A neutral Br monovacancy (VBr) in SbTeBr [C2/m] (36-atom cell) was studied in r2SCAN+D3(BJ), where its average displacement of first-nearest-neighbor atoms away from the defect site equals -0.158 Å and its maximum atomic displacement in the host lattice equals 0.239 Å.
Ag substituting for Pt in K3PtH5 [P4/mbm] (1 in 4) was studied in GGA-PBEsol, where its cell parameter a equals 7.287 Å, its length of lattice vector c equals 5.758 Å, its average distance from the dopant site to its 4 nearest neighbors equals 1.762 Å and its volume change per atom equals 1.499 %.
Within GGA-PBEsol, the (10$\bar{1}$0) face of ordered InP$_{0.25}$As$_{0.75}$ [R$\bar{3}$m] (3.4 Å film) is found to have a mean distance to the closest neighbouring atom of 2.686 Å, a film thickness (nucleus to nucleus) of 4.723 Å and a minimum interatomic distance of 2.510 Å.
Within PET-OMat-S (machine-learned potential), Ag$_{2}$Ni$_{3}$Co$_{5}$ [P3m1] is found to have an elastic stiffness coefficient c$_{44}$ of 44.48 GPa and a Poisson's ratio ν$_{H}$ in the Hill approximation of 0.329.